Simulation summary

r²SCAN gives the barium rhodium tin arsenide BaRh₂SnAs (I4mm, no. 107) a Ba 5d partial density of states at the Fermi level per eV per Ba atom of 0.54, a Rh 4d partial density of states at the Fermi level per eV per Rh atom of 0.37, a Sn 5s partial density of states at the Fermi level per eV per Sn atom of 0.037, a Sn 5p partial density of states at the Fermi level per eV per Sn atom of 0.37, an As 4s partial density of states at the Fermi level per eV per As atom of 0.022 and an As 4p partial density of states at the Fermi level per eV per As atom of 0.25. r²SCAN predicts that Y2RuZn2 (C2/m) has an Y 4d partial density of states at the Fermi level per eV per Y atom of 0.90, a Ru 4d partial density of states at the Fermi level per eV per Ru atom of 0.64 and a Zn 3d partial density of states at the Fermi level per eV per Zn atom of 0.013. r²SCAN gives Mg₄PdCu₂ intermetallic (R3̄m, no. 166) a Pd 4d partial density of states at the Fermi level per eV per Pd atom of 0.12 and a Cu 3d partial density of states at the Fermi level per eV per Cu atom of 0.047. r²SCAN predicts that LaCoIn (C2/m) has a La 5d partial density of states at the Fermi level per eV per La atom of 0.28, a La 4f partial density of states at the Fermi level per eV per La atom of 0.052, a Co 3d partial density of states at the Fermi level per eV per Co atom of 0.76, an In 5s partial density of states at the Fermi level per eV per In atom of 0.017 and an In 5p partial density of states at the Fermi level per eV per In atom of 0.31. r²SCAN predicts that the hafnium manganese boride HfMn₄B₂ (Cmmm, no. 65) has a Hf 5d partial density of states at the Fermi level per eV per Hf atom of 0.27, a Mn 3d partial density of states at the Fermi level per eV per Mn atom of 0.50 and a B 2p partial density of states at the Fermi level per eV per B atom of 0.13. r²SCAN predicts that Ca₂RhZn₂ intermetallic (Immm, no. 71) has a Ca 3d partial density of states at the Fermi level per eV per Ca atom of 0.40, a Rh 4d partial density of states at the Fermi level per eV per Rh atom of 0.32 and a Zn 3d partial density of states at the Fermi level per eV per Zn atom of 0.009. r²SCAN predicts that Sr₂AgAl₃ intermetallic (Cm, no. 8) has a Sr 4d partial density of states at the Fermi level per eV per Sr atom of 0.67, an Ag 4d partial density of states at the Fermi level per eV per Ag atom of 0.069 and an Al 3p partial density of states at the Fermi level per eV per Al atom of 0.64. r²SCAN gives Ca₂Mg₃Cd intermetallic (P6₃/mmc, no. 194) a Ca 3d partial density of states at the Fermi level per eV per Ca atom of 0.63 and a Cd 4d partial density of states at the Fermi level per eV per Cd atom of 0.005. r²SCAN predicts that the lanthanum palladium silicide LaPd₆Si₄ (P6̄m2, no. 187) has a La 5d partial density of states at the Fermi level per eV per La atom of 0.71, a La 4f partial density of states at the Fermi level per eV per La atom of 0.063, a Pd 4d partial density of states at the Fermi level per eV per Pd atom of 0.25 and a Si 3p partial density of states at the Fermi level per eV per Si atom of 0.37. r2SCAN+rVV10 predicts that Sn₆PTe₃S₂ (C2/m, no. 12) has a Sn 5s partial density of states at the Fermi level per eV per Sn atom of 0.14, a Sn 5p partial density of states at the Fermi level per eV per Sn atom of 0.13, a P 3p partial density of states at the Fermi level per eV per P atom of 0.46, a Te 5s partial density of states at the Fermi level per eV per Te atom of 0.016, a Te 5p partial density of states at the Fermi level per eV per Te atom of 0.26 and a S 3p partial density of states at the Fermi level per eV per S atom of 0.21. r²SCAN predicts that SrMg₄Ga₂ intermetallic (Cmmm, no. 65) has a Sr 4d partial density of states at the Fermi level per eV per Sr atom of 0.45, a Ga 4s partial density of states at the Fermi level per eV per Ga atom of 0.060 and a Ga 4p partial density of states at the Fermi level per eV per Ga atom of 0.58. r²SCAN predicts that Pd12Au3Sb (P4/mmm) has a Pd 4d partial density of states at the Fermi level per eV per Pd atom of 1.08, an Au 5d partial density of states at the Fermi level per eV per Au atom of 0.22, a Sb 5s partial density of states at the Fermi level per eV per Sb atom of 0.19 and a Sb 5p partial density of states at the Fermi level per eV per Sb atom of 0.36. r²SCAN gives TbReB4 (Pbam) a Tb 5d partial density of states at the Fermi level per eV per Tb atom of 0.25, a Re 5d partial density of states at the Fermi level per eV per Re atom of 0.87 and a B 2p partial density of states at the Fermi level per eV per B atom of 0.083. r²SCAN predicts that Y2Pt5Cu2Ga (P4/mbm) has an Y 4d partial density of states at the Fermi level per eV per Y atom of 0.28, a Pt 5d partial density of states at the Fermi level per eV per Pt atom of 0.15, a Cu 3d partial density of states at the Fermi level per eV per Cu atom of 0.084, a Ga 4s partial density of states at the Fermi level per eV per Ga atom of 0.048 and a Ga 4p partial density of states at the Fermi level per eV per Ga atom of 0.28. r²SCAN predicts that RhPt3 (Pm-3m) has a Rh 4d partial density of states at the Fermi level per eV per Rh atom of 1.84 and a Pt 5d partial density of states at the Fermi level per eV per Pt atom of 1.17. r²SCAN gives Cr₂V₄C₃S₃ (C2/c, no. 15) a V 3d partial density of states at the Fermi level per eV per V atom of 0.36, a Cr 3d partial density of states at the Fermi level per eV per Cr atom of 0.11, a C 2p partial density of states at the Fermi level per eV per C atom of 0.018 and a S 3p partial density of states at the Fermi level per eV per S atom of 0.023. r²SCAN gives Fe₃Ni intermetallic (P2/m, no. 10) a Fe 3d partial density of states at the Fermi level per eV per Fe atom of 0.46 and a Ni 3d partial density of states at the Fermi level per eV per Ni atom of 0.57. r²SCAN gives the yttrium hafnium phosphide YHf₂P₃ (Immm, no. 71) an Y 4d partial density of states at the Fermi level per eV per Y atom of 0.32, a Hf 5d partial density of states at the Fermi level per eV per Hf atom of 0.57 and a P 3p partial density of states at the Fermi level per eV per P atom of 0.10. r²SCAN predicts that MnUAsN (P4/nmm, no. 129) has a U 6d partial density of states at the Fermi level per eV per U atom of 0.081, a U 5f partial density of states at the Fermi level per eV per U atom of 1.47, a Mn 3d partial density of states at the Fermi level per eV per Mn atom of 0.15, an As 4s partial density of states at the Fermi level per eV per As atom of 0.005, an As 4p partial density of states at the Fermi level per eV per As atom of 0.070 and a N 2p partial density of states at the Fermi level per eV per N atom of 0.020. r²SCAN predicts that the mercury zinc oxide HgZn₂O₃ (Fdd2, no. 43) has a Hg 5d partial density of states at the Fermi level per eV per Hg atom of 0.002, a Zn 3d partial density of states at the Fermi level per eV per Zn atom of 0.002 and an O 2p partial density of states at the Fermi level per eV per O atom of 0.007. r2SCAN+U gives the copper chromium fluoride Cu₃CrF₈ (C2, no. 5) a Cu 3d partial density of states at the Fermi level per eV per Cu atom of 0.63, a Cr 3d partial density of states at the Fermi level per eV per Cr atom of 0.008 and a F 2p partial density of states at the Fermi level per eV per F atom of 0.030. r²SCAN predicts that Y6PtCu5 (Cmmm) has an Y 4d partial density of states at the Fermi level per eV per Y atom of 0.71, a Pt 5d partial density of states at the Fermi level per eV per Pt atom of 0.16 and a Cu 3d partial density of states at the Fermi level per eV per Cu atom of 0.10. r²SCAN gives CaYAg₄ intermetallic (Cmmm, no. 65) a Ca 3d partial density of states at the Fermi level per eV per Ca atom of 0.47, an Y 4d partial density of states at the Fermi level per eV per Y atom of 1.10 and an Ag 4d partial density of states at the Fermi level per eV per Ag atom of 0.027. r²SCAN predicts that Ba₄Cu₃Au intermetallic (Pmm2, no. 25) has a Ba 5d partial density of states at the Fermi level per eV per Ba atom of 0.93, a Cu 3d partial density of states at the Fermi level per eV per Cu atom of 0.055 and an Au 5d partial density of states at the Fermi level per eV per Au atom of 0.047. r²SCAN predicts that SrNiPt2Ga4 (R-3m) has a Sr 4d partial density of states at the Fermi level per eV per Sr atom of 0.29, a Ni 3d partial density of states at the Fermi level per eV per Ni atom of 0.47, a Pt 5d partial density of states at the Fermi level per eV per Pt atom of 0.22, a Ga 4s partial density of states at the Fermi level per eV per Ga atom of 0.053 and a Ga 4p partial density of states at the Fermi level per eV per Ga atom of 0.23. r²SCAN predicts that the barium zinc indium silicide Ba₂Zn₄InSi₃ (P4̄m2, no. 115) has a Ba 5d partial density of states at the Fermi level per eV per Ba atom of 0.25, a Zn 3d partial density of states at the Fermi level per eV per Zn atom of 0.010, an In 5s partial density of states at the Fermi level per eV per In atom of 0.066, an In 5p partial density of states at the Fermi level per eV per In atom of 0.31 and a Si 3p partial density of states at the Fermi level per eV per Si atom of 0.29. r²SCAN predicts that Sc₂Co₃Ga₉ intermetallic (C2/c, no. 15) has a Sc 3d partial density of states at the Fermi level per eV per Sc atom of 0.62, a Co 3d partial density of states at the Fermi level per eV per Co atom of 0.72, a Ga 4s partial density of states at the Fermi level per eV per Ga atom of 0.028 and a Ga 4p partial density of states at the Fermi level per eV per Ga atom of 0.18. r²SCAN gives Sc₃MnCu₂ intermetallic (P4/mmm, no. 123) a Sc 3d partial density of states at the Fermi level per eV per Sc atom of 0.62, a Mn 3d partial density of states at the Fermi level per eV per Mn atom of 0.50 and a Cu 3d partial density of states at the Fermi level per eV per Cu atom of 0.082. r²SCAN predicts that BaAu₂Zn₃ intermetallic (C2/m, no. 12) has a Ba 5d partial density of states at the Fermi level per eV per Ba atom of 0.55, an Au 5d partial density of states at the Fermi level per eV per Au atom of 0.053 and a Zn 3d partial density of states at the Fermi level per eV per Zn atom of 0.005. r²SCAN gives the calcium molybdenum boride CaMoB₃ (P2₁/m, no. 11) a Ca 3d partial density of states at the Fermi level per eV per Ca atom of 0.23, a Mo 4d partial density of states at the Fermi level per eV per Mo atom of 0.64 and a B 2p partial density of states at the Fermi level per eV per B atom of 0.083. r2SCAN+rVV10 predicts that NpHTeI (R3m, no. 160) has a Np 6d partial density of states at the Fermi level per eV per Np atom of 0.10, a Np 5f partial density of states at the Fermi level per eV per Np atom of 1.16, a H 1s partial density of states at the Fermi level per eV per H atom of 0.007, a Te 5s partial density of states at the Fermi level per eV per Te atom of 0.006, a Te 5p partial density of states at the Fermi level per eV per Te atom of 0.31 and an I 5p partial density of states at the Fermi level per eV per I atom of 0.12. r²SCAN predicts that Ba₂ZnSn₇ intermetallic (P4̄m2, no. 115) has a Ba 5d partial density of states at the Fermi level per eV per Ba atom of 0.33, a Zn 3d partial density of states at the Fermi level per eV per Zn atom of 0.004, a Sn 5s partial density of states at the Fermi level per eV per Sn atom of 0.079 and a Sn 5p partial density of states at the Fermi level per eV per Sn atom of 0.30.